Compound; Case; Theory; Remark; Highest value over 7 quenched samples of the change in the mean O 1s less Zn 2p binding-energy difference relative to crystalline ZnO [eV]; Spread (1 SD) of the change in the mean O 1s − Zn 2p core-level binding energy separation among 7 quenched structures [eV]
amorphous oxide of Ga and Zn in the atomic ratio 1:5; without defects; r2SCAN ΔSCF; "such values missed their lab check; a learned potential made the glass"; -0.13; 0.09